DFT results

## Ca4Bi2O [I4/mmm], +1.5% uniaxial strain along [100]
GGA-PBEsol results
harmonic average of the effective mass of holes over crystal directions: 0.173 m₀
strain-induced change in total energy: 1.435 meV per atom
tension-positive uniaxial stress: 1.272 GPa

## SrGaSiH [P3m1, no. 156]
MS2 results
remark: doubtful
harmonic average of the effective mass of holes over crystal directions: 0.739 m₀

## Rb2Na3Br5 [C2/m], +1% uniaxial strain along [001], other dimensions held
r²SCAN results
remark: doubtful: differences from other cells or methods may come from unequal k-meshes, smearings or other settings
harmonic average of the effective mass of holes over crystal directions: 1.405 m₀
strain-induced change in total energy: 0.299 meV per atom
tension-positive uniaxial stress: 0.263 GPa

## SrHfSb2O8 [P-3m1, no. 164]
MGGAC results
remark: doubtful
harmonic average of the effective mass of holes over crystal directions: 3.930 m₀

## ordered Ga0.75Al0.25Sb [Cm, no. 8]
LAK results
harmonic average of the effective mass of holes over crystal directions: 0.080 m₀

## γ-selenium dioxide [Pmc21, no. 26]
r²SCAN+D3(BJ) results
harmonic average of the effective mass of holes over crystal directions: 2.720 m₀

## ZnAl2S4 [P-3m1]
rev-vdW-DF2 results
harmonic average of the effective mass of holes over crystal directions: 0.548 m₀

## sodium silver aluminum chloride (NaAg2AlCl6) [Fm-3m, no. 225]
GGA-PBEsol results
harmonic average of the effective mass of holes over crystal directions: 1.436 m₀

## sodium phosphide [Pm-3m, no. 221]
r²SCAN results
harmonic average of the effective mass of holes over crystal directions: 1.481 m₀
arithmetic mean of the Voigt and Reuss shear moduli: 6.83 GPa
VRH Young's modulus: 17.69 GPa
C11: 41.80 GPa
C12: 0.74 GPa

## Na4Cu2I5Cl [C2/m]
GGA-PBEsol results
harmonic average of the effective mass of holes over crystal directions: 0.848 m₀

## ordered K0.6Na0.4Br [I4/mmm, no. 139]
MS0 results
harmonic average of the effective mass of holes over crystal directions: 1.614 m₀

## SbI3Cl8 [P-1, no. 2]
PBEsol+D3(BJ) results
remark: doubtful
harmonic average of the effective mass of holes over crystal directions: 3.167 m₀

## ordered CdS0.25Te0.75 [P-43m, no. 215], at the lattice parameters of Hg4STe3
TASK results
harmonic average of the effective mass of holes over crystal directions: 0.295 m₀

## KS3 [C2]
r²SCAN results
harmonic average of the effective mass of holes over crystal directions: 1.549 m₀

## Pb5S2Se2Te [R3m]
GGA-PBEsol results
remark: doubtful: the gap is so narrow that the bands may be inverted
harmonic average of the effective mass of holes over crystal directions: 0.106 m₀

## MgCdZn2O4 [R3m], +3% biaxial strain in the (11-20) plane
SCAN results
harmonic average of the effective mass of holes over crystal directions: 0.652 m₀